Task: estimate the BEEF-vdW result for Pt substituting for Ir (4-fold site) in Mg2TiIr5B2 (space group P4/mbm) (1 in 20).
Answer: density of states within about 0.4 eV of the Fermi level 0.218 states/eV per atom

Q: What does HSEsol give for LaIrCoSi2 (space group I-4m2)?
A: The density of states within about 0.4 eV of the Fermi level is 0.276 states/eV per atom.

Task: estimate the LDA result for the Bᵢ× defect in Sc₂HfIr₂ (space group No. 164) (supercell of 45 atoms).
Answer: density of states within about 0.4 eV of the Fermi level 0.597 states/eV per atom

Q: What does r²SCAN+rVV10 give for the Mg_Mo defect in gamma-molybdenum monocarbide (space group No. 187) (1/18 substitution)?
A: The density of states within about 0.4 eV of the Fermi level is 0.302 states/eV per atom.

Q: What does HSE06 give for the Nb_Ta defect in La₂TaIr₃Si₄ (space group No. 115) (1/4 substitution)?
A: The density of states within about 0.4 eV of the Fermi level is 0.465 states/eV per atom.

Task: estimate the LDA result for Hf substituting for Mo in A15 Mo3Si (space group Pm-3n) (16.7% Hf).
Answer: density of states within about 0.4 eV of the Fermi level 0.457 states/eV per atom

Task: estimate the v2-sregTM result for CaAu6Si2 (space group P4/mmm).
Answer: density of states within about 0.4 eV of the Fermi level 0.300 states/eV per atom

Q: What does PBEsol give for the Oᵢ× defect in HfZr₃Sb₂As₂ (space group No. 156) (supercell of 32 atoms)?
A: The density of states within about 0.4 eV of the Fermi level is 0.334 states/eV per atom.

Task: estimate the r2SCAN result for the Sb_Bi defect (11-fold site) in a sheet of CuBi (1/16 substitution) (remark: doubtful).
Answer: density of states within about 0.4 eV of the Fermi level 0.315 states/eV per atom

Task: estimate the PBEsol result for V₁₂MnAl₃ (space group No. 47).
Answer: density of states within about 0.4 eV of the Fermi level 1.140 states/eV per atom

Q: What does HSE06 give for Ir substituting for Ru in WRuNi2 (space group P4/mmm) (1 in 8)?
A: The density of states within about 0.4 eV of the Fermi level is 0.527 states/eV per atom.

Q: What does HSE06 give for the Na_Ti defect in D019 Ti₃In (space group No. 194) (5.56% Na substitution)?
A: The density of states within about 0.4 eV of the Fermi level is 0.713 states/eV per atom.

Task: estimate the HSE06 result for Bi substituting for Ru in B2 VRu (space group Pm-3m) (1 in 16).
Answer: density of states within about 0.4 eV of the Fermi level 0.784 states/eV per atom

Task: estimate the r2SCAN result for TaVMoRu (space group P4mm) (remark: doubtful: the average over energy may be far from the value at the Fermi level itself, and can even change the other way).
Answer: density of states within about 0.4 eV of the Fermi level 0.531 states/eV per atom

Q: What does r2SCAN give for the Te_Se defect (site 2 of 3) in Y₆BiSe₅ (space group No. 12) (1/15 substitution)?
A: The density of states within about 0.4 eV of the Fermi level is 0.438 states/eV per atom.

Q: What does r2SCAN give for BaPdGe (space group No. 198)?
A: The density of states within about 0.4 eV of the Fermi level is 0.317 states/eV per atom.

Task: estimate the PBEsol result for Pb substituting for Ga (11-fold site) in Mg7Ga4 (space group P-6m2) (1 in 12).
Answer: density of states within about 0.4 eV of the Fermi level 0.329 states/eV per atom

Q: What does r²SCAN+rVV10+SOC give for the Zr_Hf defect (site 3 of 4) in Hf₄TaNb₃N₈ (space group No. 6) (1/8 substitution)?
A: The density of states within about 0.4 eV of the Fermi level is 0.254 states/eV per atom.

Task: estimate the r2SCAN result for the Si_Al defect (site 4 of 6) in Ru₂NiAgAl₆ (space group No. 5) (1/18 substitution).
Answer: density of states within about 0.4 eV of the Fermi level 0.258 states/eV per atom

Q: What does GFN1-xTB (tight binding) give for the Pd_Nb defect (site 2 of 2) in NbSe₂ (niobium diselenide) (space group No. 194) (1/16 substitution) (remark: doubtful: it relaxed to a cell whose proportions differ from the given one's by over 8%)?
A: The density of states within about 0.4 eV of the Fermi level is 0.920 states/eV per atom.

Q: What does HISS give for the Ga_Si defect in tetragonal iron disilicide (1/16 substitution)?
A: The density of states within about 0.4 eV of the Fermi level is 0.052 states/eV per atom.

Task: estimate the MS1 result for the Hf_Ir× defect in Hf₃Ir₂Au₃ (space group No. 189) (supercell of 24 atoms) (remark: doubtful).
Answer: density of states within about 0.4 eV of the Fermi level 0.558 states/eV per atom

Task: estimate the rVV10 result for a neutral Se vacancy (site 3 of 6) in TaMo3Se6Te2 (space group Cm) (24-atom cell) (remark: doubtful: the average over energy may be far from the value at the Fermi level itself, and can even change the other way).
Answer: density of states within about 0.4 eV of the Fermi level 0.283 states/eV per atom

Q: What does r2SCAN give for Fe₅Co₇ (space group No. 156)?
A: The density of states within about 0.4 eV of the Fermi level is 0.944 states/eV per atom and the spin polarisation near the Fermi level is -72.27 %.